crystal & symmetry & case & theory & ΔE$_{f}$ [eV] \\
\hline
Sc$_{4}$Ag$_{2}$ZnAl & R$\bar{3}$m & neutral silver-on-scandium antisite defect (AgSc) (14-fold site), vs. pure elements, 32 atoms/cell & r2SCAN meta-GGA & 0.81 \\